Calculated properties

slab model of the orthorhombic Pca21 Hf₀.₅Zr₀.₅O₂ (111) surface (free-standing, 5 cation layers), c as the polar axis, Hf and Zr alternating plane by plane, 1 O removed from each face of the 45 Å² slab cell with 2 F added for each one by LDA on r2SCAN+rVV10 geometries (remark: not checked against measurements) -> bulk energy difference ΔE, parent phase minus monoclinic (P21/c) phase 43.3 meV per cation, vacuum level (VL) offset of the +P face with respect to the −P face -1.36 eV
the aqueous oxidation of the Si-Si bond of SiH(SiH3)2-SiH3 (a cluster model of silicon) by H2O2, 3 further explicit waters, etchant at 1 mol/L, multistep oxidation by PBE0-D3(BJ)/SMD//B3LYP-D4 (remark: this method missed its lab check; in ωB97M-V/SMD it lies below a neighboring minimum, so is no barrier from that side) -> first transition-state Gibbs energy referenced to infinitely separated reactants (silicon–oxygen bond formation and 2 hydrogen transfers, 25 °C) 93.1 kJ mol⁻¹
amorphous InGaZnO4, O atom (bonded to 2 Ga and 1 Zn; 2.49 Å from the defect) at an O vacancy (charge 0; the missing O was bonded to 2 Ga and 2 Zn; nearest metals Ga at 1.4 Å, Zn at 1.6 Å, Zn at 2.3 Å, Ga at 2.4 Å and Zn at 3.5 Å) by r²SCAN (remark: not checked against measurements; a learned potential made the glass; with the core hole its sign may differ) -> initial-state O 1s binding energy relative to the average for oxygen in the defect-free film 0.10 eV, defect-induced initial-state shift in the O 1s binding energy of the same atom 0.18 eV
gas-phase dissociative electron attachment e⁻ + AlBr3(OMe2) → AlBr3⁻ + Me2O by CCSD(T)//ωB97X-D3(BJ) (remark: not checked against measurements) -> 0 K thermochemical threshold energy -0.14 eV
α-cristobalite SiO₂(101) surface with 4.9 single silanols/nm², etch step (*O)Si(OH)3 + H2O(g) → *OH + Si(OH)4(g) (H2O breaking the last Si-O back bond; once the site has reacted with 2 H2O), computational cell spanning 1.63 nm² in the surface plane by r2SCAN+rVV10 -> highest occupied level of the slab relative to the vacuum level before reaction -8.26 eV, LUMO level of the slab before the etch step (E_vac = 0) -1.62 eV, change in outward dipole moment per cell from the initial surface to the transition state 0.06 e Å
a-Si₃N₄ surface at coverages of 4.3 nm⁻² for NH₂ and 4.3 nm⁻² for NH, etch step (*N)2SiF2 + H2O(g) → (*N)SiF2(OH) + *NH (H2O breaking the Si-N back bond; once the site has reacted with 1 HF; the site also has a dative bond to *NH), at the Si that starts bonded to F at 1.64, F at 1.68, N at 1.86, N at 1.96 and N at 1.97 Å, whose 1.96 Å bond breaks, 1.16 nm² cell by rev-vdW-DF2//r2SCAN+rVV10 (remark: not checked against measurements; its edge-sharing tetrahedra may be unusually reactive; one patch of a glass that a learned potential made; one site of one small amorphous model; other bonds change too; the surface is metastable, as it has a lower form) -> reaction energy from separated reactants to product -1.09 eV
wurtzite zinc oxide (P6₃mc), interstitial H atom complexed with a Zn vacancy (Hᵢ–V_Zn), charge +1, spin 1, about Cs symmetry, nucleus: O with 4 Zn at 1.95 to 1.98 Å, 3.04 Å from the atom with the most spin, mean of 2 alike by DD-PBE0 on HSE06 geometries -> a_iso(¹⁷O) -1.76 MHz, axial component of the ¹⁷O hyperfine tensor, (A∥ − A_iso)/2 -3.16 MHz, ¹⁷O nuclear quadrupole coupling e²Qq/h -0.71 MHz, site spin magnetisation (Voronoi-cell integration) 0.034 electrons
Ge(100)-(2×1) surface made up of H–Ge–Ge–OH dimers with all OH groups on one side of the row, band of the bend of OH bonded to Ge (4 modes per cell), cell covering 1.3 square nanometres by rev-vdW-DF2 -> harmonic band position averaged over modes with intensities as weights 922 1/cm